Task: estimate the r2SCAN+rVV10 result for one Ar atom in H-containing amorphous SiOCN (11 at.% H, simulated as Si40O40N18C10H14) (remark: not checked against measurements; the glass is a bond-switching model).
Answer: median lowest-site insertion energy E_ins (5 cells, free-gas reference, negative = bound) -0.28 eV and dissolution energy at the most favorable site including zero-point energy (referenced to the free gas, negative for binding, median across 5 cells) -0.27 eV

Q: What does r2SCAN+rVV10 give for one Xe atom in carbon-doped oxide (SiCOH) with two CH3 for every three Si (amorphous Si27C18O45H54 model) (remark: not checked against measurements; the glass is a bond-switching model)?
A: The median lowest-site insertion energy E_ins (5 cells, free-gas reference, negative = bound) is -0.22 eV and the dissolution energy at the most favorable site including zero-point energy (referenced to the free gas, negative for binding, median across 5 cells) is -0.21 eV.

Task: estimate the PBE0-D3(BJ) on r2SCAN+rVV10 geometries result for one H2 molecule in organosilicate glass (SiCOH) with CH2 as a quarter of its bridges (modelled as Si32C16O48H32) (remark: not checked against measurements; the glass is a bond-switching model).
Answer: median lowest-site insertion energy E_ins (5 cells, free-gas reference, negative = bound) -0.14 eV

Task: estimate the PBE0-D3(BJ) on r2SCAN+rVV10 geometries result for one Kr atom in amorphous SiO2 with one OH group to six Si (modelled as Si36O75H6) (remark: not checked against measurements; the glass is a bond-switching model).
Answer: median lowest-site insertion energy E_ins (5 cells, free-gas reference, negative = bound) -0.29 eV

Q: What does rev-vdW-DF2 on r2SCAN+rVV10 geometries give for one CH4 molecule in hydrogen-free a-SiOC containing 9 at.% carbon (Si42C10O64 cell) (remark: not checked against measurements; the glass is a bond-switching model)?
A: The median lowest-site insertion energy E_ins (5 cells, free-gas reference, negative = bound) is -0.36 eV.

Task: estimate the PBE0-D3(BJ) on r2SCAN+rVV10 geometries result for one He atom in non-crystalline SiCN hydrogenated to 39 at.% H (cell formula Si36N22C28H54) (remark: not checked against measurements; the glass is a bond-switching model).
Answer: median lowest-site insertion energy E_ins (5 cells, free-gas reference, negative = bound) -0.04 eV

Task: estimate the r2SCAN+rVV10 result for one He atom in glassy Si3N4 (remark: not checked against measurements; a learned potential made the glass).
Answer: median lowest-site insertion energy E_ins (5 cells, free-gas reference, negative = bound) 0.11 eV and dissolution energy at the most favorable site including zero-point energy (referenced to the free gas, negative for binding, median across 5 cells) 0.15 eV

Q: What does rev-vdW-DF2 on r2SCAN+rVV10 geometries give for one Xe atom in amorphous SiO2 of low density (remark: not checked against measurements; the glass is a bond-switching model)?
A: The median lowest-site insertion energy E_ins (5 cells, free-gas reference, negative = bound) is -0.33 eV.

Task: estimate the PBE0-D3(BJ) on r2SCAN+rVV10 geometries result for one triplet O2 molecule in amorphous SiBCN with 8% H (modelled as Si28B24N54C8H10) (remark: not checked against measurements; the glass is a bond-switching model; the search can miss sites where the gas takes an electron or reacts; in some cells counted from a lower form of the glass, or another electronic state may be lower, or a lower site may be missing).
Answer: median lowest-site insertion energy E_ins (5 cells, free-gas reference, negative = bound) -0.24 eV

Task: estimate the r2SCAN on r2SCAN+rVV10 geometries result for one HF molecule in glassy Si4O5N2 (remark: not checked against measurements; a learned potential made the glass; for the intact gas, which may also react with the glass).
Answer: median lowest-site insertion energy E_ins (5 cells, free-gas reference, negative = bound) -0.43 eV

Q: What does PBE0-D3(BJ) on r2SCAN+rVV10 geometries give for one NO molecule in phosphosilicate glass (P/Si molar ratio 0.125, simulated as Si32P4O74) (remark: not checked against measurements; the glass is a bond-switching model; the search can miss sites where the gas takes an electron or reacts)?
A: The median lowest-site insertion energy E_ins (5 cells, free-gas reference, negative = bound) is -0.23 eV.

Q: What does PBE0-D3(BJ) on r2SCAN+rVV10 geometries give for one triplet O2 molecule in non-crystalline SiCN hydrogenated to 21 at.% H (cell formula Si46N32C26H28) (remark: not checked against measurements; the glass is a bond-switching model; the search can miss sites where the gas takes an electron or reacts; for the intact gas, which may also react with the glass; in some cells the gas is partly an ion, which semilocal DFT favours, or some of the gas's spin passes to the glass, or another electronic state may be lower)?
A: The median lowest-site insertion energy E_ins (5 cells, free-gas reference, negative = bound) is -0.13 eV.